Simulation summary

Formula  Space group  Method  Result
monoclinic GeIn2Li2S6  No. 9  r2SCAN shifted to the HSE06 gap  refractive index at 589 nm (along b) 2.28; refractive index at 589 nm (at 13° from a) 2.32; refractive index at 589 nm (at 33° from c) 2.33
triclinic C9H4Cl3IO  No. 2  r2SCAN+rVV10  distance to the next valence band 0.04 eV
CaNi2In  Pmma  r2SCAN  reflectance (450 nm) 50 %; reflectance (550 nm) 57 %; reflectance (633 nm) 60 %; reflectance (650 nm) 60 %
Sr2Cu2TeSeF2  P4mm  r2SCAN  electrons per atom (filled shells, Cu 3d) 9.9; band centre from the valence band top (filled shells, Cu 3d) -2.20 eV; electrons per atom (filled shells, Te 5s) 1.8; band centre from the valence band top (filled shells, Te 5s) -11.67 eV; electrons per atom (filled shells, Te 5p) 5.1; band centre from the valence band top (filled shells, Te 5p) -3.12 eV
CmS2  P21/c  r2SCAN shifted to the HSE06 gap  refractive index at 589 nm (along a) 3.01; refractive index at 589 nm (along b) 3.36; refractive index at 589 nm (along c) 3.79
orthorhombic Br4Fr5I  No. 71  r2SCAN+rVV10  mean electron mass 0.34 electron masses
monoclinic CuYZr  No. 12  r2SCAN  absorption of a small sphere in water (400 to 700 nm) 18 μm²/μm³; absorption of a small sphere in water (700 to 1350 nm) 4.0 μm²/μm³
Ra2CuBr6  P21/c  r2SCAN+U+rVV10  sizes of spin moments (with spin-orbit coupling, Cu) 0.49 μB; net spin moment (with spin-orbit coupling) 1.00 μB per formula unit
orthorhombic NiPd6Ti2  No. 69  r2SCAN  bulk modulus 178 GPa
K2ThIrO6  Fm-3m  r2SCAN  electrons per atom (filled shells, K 3p) 6.0; band centre from the valence band top (filled shells, K 3p) -12.49 eV; electrons per atom (filled shells, Th 6d) 1.5; band centre from the valence band top (filled shells, Th 6d) -3.26 eV; electrons per atom (filled shells, Th 5f) 0.7; band centre from the valence band top (filled shells, Th 5f) -2.39 eV
tetragonal Co2ScZr  No. 123  r2SCAN  states at the Fermi level 0.39 per eV per atom
orthorhombic H3IrLu  No. 63  r2SCAN  nearest neighbours (Ir–H) 1.66 Å; nearest neighbours (Lu–H) 2.31 Å